Simulation summary

Formula; Space group; Functional; RPA formation energy per O atom [eV]
wollastonite (monocalcium silicate); P-1; derived from the RPA on formation and cohesion (on r2SCAN's orbitals); -5.53